HSE06 run on Cr5Se6 (P-31c) finished: calculated spin-resolved band gap (one channel) = 2.61 eV
r²SCAN+rVV10 run on Ba2Ca2Sb2S (I4/mmm) finished: Ca NQCC (absolute value) = 5.04 MHz, highest Ca NQR frequency = 1.08 MHz, antimony electric field gradient (V_zz) = -4.21 ×10²¹ V/m², Sb quadrupolar asymmetry parameter η_Q = 0.00, Sb NQCC (absolute value) = 55.3 MHz, highest Sb NQR frequency = 16.6 MHz
r2SCAN run on AgAl2Au2MgY3 (Amm2, No. 38) finished: 11 component of the elastic stiffness tensor in Voigt notation = 108 GPa, 12 component of the elastic stiffness tensor in Voigt notation = 82.6 GPa, 13 component of the elastic stiffness tensor in Voigt notation = 71.7 GPa, 22 component of the elastic stiffness tensor in Voigt notation = 127 GPa, 23 component of the elastic stiffness tensor in Voigt notation = 52.8 GPa, 33 component of the elastic stiffness tensor in Voigt notation = 133 GPa
r²SCAN+rVV10 run on Al2BrIS2 (Cm, No. 8) finished: density of states effective mass for electrons = 2.2 m_e, N_c at 300 K = 8e+19 cm⁻³, spacing of the two lowest CBs = 0.63 eV, effective hole mass = 0.78 m_e, hole DOS mass m_dh = 3.8 m_e, effective density of states in the valence band at 300 K = 1.9e+20 cm⁻³